NbFeIrNi (space group Pmmm) | DFT-PBEsol | volume: 13.0 Å³/atom
MnFe₂Al₃ (space group P4/mmm) | DFT-PBEsol | orbital moment of the most magnetic element: 0.042 μB | Poisson's ratio (Hill average): 0.260 | longitudinal speed of sound in a polycrystal: 7.319 km/s | transverse speed of sound in a polycrystal: 4.167 km/s | elastic Debye temperature: 604.7 K